Calculated properties

CuCd2GaTe4 in #121 by HSE06 with independent particles -> HSE06 high-frequency dielectric constant in the independent-particle approximation 7.79, α_HSE06(248 nm) 94.31 per μm
Ag4TeS5 in #87 by r2SCAN+rVV10 -> calculated bandgap 0.0 eV
CuBe2GaS4 in #121 by Boltzmann equation in r2SCAN -> off-diagonal fraction κOD/κL at room temperature (BTE, r2SCAN) 0.77 %, κL,max/κL,min at room temperature (r2SCAN, BTE) 1.21, smallest eigenvalue of the κL tensor at room temperature (r2SCAN-BTE) 17.57 W/mK, mean relative phonon linewidth at room temperature (BTE, r2SCAN) 0.79 %, mean phonon thermal conductivity at room temperature calculated with the r2SCAN functional 20.1 W/mK
cubic Laves phase HfFe2 by r2SCAN -> mass density 11.16 g/cm^3, signed distance to the hull of all other phases (positive above) -111 meV/atom, cohesion energy 5.52 eV atom⁻¹, DOS(EF) 0.47 per eV per atom